formula  space group  method  mean distance from Cl to its nearest neighbour [Å]
RaSnCl$_3$F$_3$  P1, #1  r²SCAN  2.424
BaHCl$_2$  P2/m, #10  r²SCAN  2.941